First-principles data

Crystal; Space group; Case; Functional; Remark; Result
Co3AuSn2; -; (10-10) film, about 11 Å thick (on the ordered crystal's own axes), with Si for the outermost Sn; DFT-PBEsol; -; "DOS within ~0.2 eV of E_F 0.945 states/eV per atom; spin polarisation near the Fermi level -28.58 %; maximum local spin moment 1.126 μB"
(112̄0) HfPd₂P₂ surface; P3̄m1; 7.8-Å-thick slab; DFT (r2SCAN); -; DOS within ~0.2 eV of E_F 0.519 states/eV per atom
(001) NaCl-type yttrium antimonide surface; -; 9.2-Å-thick slab; hybrid DFT (HSE06); -; DOS within ~0.2 eV of E_F 0.045 states/eV per atom
YSc₂S₃; P3̄m1; -; HSE12s; -; DOS within ~0.2 eV of E_F 0.433 states/eV per atom
(101̄1) Pd₆Ga₈Al surface; R3̄; 11.7-Å-thick slab; hybrid DFT (HSE06); -; DOS within ~0.2 eV of E_F 0.267 states/eV per atom
(0001) Ir₂CoAl₄ surface; R3̄m; 6.6-Å-thick slab; DFT (r2SCAN); -; DOS within ~0.2 eV of E_F 0.528 states/eV per atom
TiRuRhAl; F-43m; (110) surface, 4.3 Å film; hybrid DFT (HSE06); -; DOS within ~0.2 eV of E_F 0.437 states/eV per atom
TiTaGe; I4/mmm; -; DFT (LDA); -; DOS within ~0.2 eV of E_F 0.607 states/eV per atom
(010) AuAsTe₄ surface; C2/m; 8.4-Å-thick slab; r²SCAN+SOC; -; DOS within ~0.2 eV of E_F 0.427 states/eV per atom
dimolybdenum nitride; Pmmn; -; MVS; -; DOS within ~0.2 eV of E_F 0.350 states/eV per atom
ScHf₂Si₂; P4/mbm; -; DFT (r2SCAN); -; DOS within ~0.2 eV of E_F 0.887 states/eV per atom
(001) SrMg₄Ag₂ surface; P4₂/mnm; 6.8-Å-thick slab; HSE12s; doubtful; DOS within ~0.2 eV of E_F 0.406 states/eV per atom